Computed values

| formula | symmetry | system | theory | calculated VBM–CBM gap [eV] | expt. |
|---|---|---|---|---|---|
| ScAlN2 | P3m1 | - | r2SCANh+SOC | 4.35 | - |
| ordered Hf0.25Zr0.75O2 | P-4m2 | -0.8% uniaxial strain along [001] | GW (G0W0 from PBE) | 5.59 | - |
| 1T-HfS2 | P-3m1 | - | PBE+D3(BJ) | 0.86 | band gap = 1.96 eV |
| ordered AlAs0.5Sb0.5 | R3m | - | mBJ | 1.03 | - |
| CdZrO3 | R3c | +1.5% uniaxial strain along [1-100] | HSE06@PBE | 4.11 | - |
| NiFe | Pm-3m | - | DFT-PBEsol | 0.00 | - |
| GaMgInO4 | R3m | - | B3LYP | 4.05 | - |
| Hf2CSi | R-3m | - | DFT-r2SCAN | 0.00 | - |
| Hf2SnSiO8 | I-4m2 | +3% biaxial strain in the (001) plane, other dimensions held | DFT-PBEsol | 3.19 | - |
| tetragonal MoSi2 | - | -0.75% biaxial strain in the (110) plane | PBEsol+SOC | 0.00 | - |
| Mg5Ge3O8 | Cm | at 1 GPa | GLLB-SC | 2.48 | - |
| SnMoSe2S2 | P-6m2 | - | DFT-r2SCAN | 0.00 | - |